{"formula": "Zr2Si", "sg": "I4/mcm", "case": "cobalt dopant on a silicon site (Co_Si), 1 in 8", "xc": "rVV10", "density of states N(E) averaged over approximately E_F ± 0.4 eV [states/eV per atom]": 0.815}
{"formula": "T′-phase La2CuO4", "case": "scandium dopant on a copper site (Sc_Cu), 1 in 5", "xc": "HSE06", "density of states N(E) averaged over approximately E_F ± 0.4 eV [states/eV per atom]": 0.078}
{"formula": "TaPd2", "sg": "Immm", "case": "In substituting for Ta, 1 in 9", "xc": "r2SCAN+SOC", "density of states N(E) averaged over approximately E_F ± 0.4 eV [states/eV per atom]": 0.543}
{"formula": "Mn7Fe", "sg": "Fm-3m", "xc": "BLYP", "density of states N(E) averaged over approximately E_F ± 0.4 eV [states/eV per atom]": 1.528, "largest local spin magnetic moment μ_spin [Bohr magnetons]": 0.001}
{"formula": "PtTe", "sg": "R-3m", "case": "arsenic dopant on a tellurium site (As_Te), 1 in 14", "xc": "rVV10", "density of states N(E) averaged over approximately E_F ± 0.4 eV [states/eV per atom]": 0.503}
{"formula": "Sc2NbSi2", "sg": "P4/mbm", "case": "W substituting for Nb, 1 in 6", "xc": "HSE06", "density of states N(E) averaged over approximately E_F ± 0.4 eV [states/eV per atom]": 0.525}
{"formula": "Ge7Si4C", "sg": "Cm", "case": "neutral germanium on the silicon site (Ge_Si) (site 4 of 4), 36-atom cell", "xc": "r²SCAN", "density of states N(E) averaged over approximately E_F ± 0.4 eV [states/eV per atom]": 0.067}
{"formula": "PtZn3", "sg": "Pm-3m", "case": "manganese dopant on a platinum site (Mn_Pt), 1 in 8", "xc": "PBEsol", "density of states N(E) averaged over approximately E_F ± 0.4 eV [states/eV per atom]": 0.311, "spin polarization near the Fermi level [%]": -4.95, "net magnetic moment of the simulation cell (spin only) [Bohr magnetons]": 2.966, "largest local spin magnetic moment μ_spin [Bohr magnetons]": 3.074}
{"formula": "Pt3Te8", "sg": "R-3", "xc": "SCAN+rVV10", "density of states N(E) averaged over approximately E_F ± 0.4 eV [states/eV per atom]": 0.463}
{"formula": "CaLaPt4In2", "sg": "P-6m2", "case": "silver dopant on a platinum site (Ag_Pt) (next to 3 Ca, 3 In, 1 La and 4 Pt), 1 in 16", "xc": "r²SCAN", "density of states N(E) averaged over approximately E_F ± 0.4 eV [states/eV per atom]": 0.427}
{"formula": "Ag4Al7", "sg": "P1", "case": "zinc dopant on a silver site (Zn_Ag) (site 2 of 4), 1 in 12", "xc": "LDA", "density of states N(E) averaged over approximately E_F ± 0.4 eV [states/eV per atom]": 0.301}
{"formula": "SrPtSb", "sg": "P-6m2", "case": "neutral hydrogen interstitial defect (H_i), 24-atom cell", "xc": "r²SCAN", "density of states N(E) averaged over approximately E_F ± 0.4 eV [states/eV per atom]": 0.451}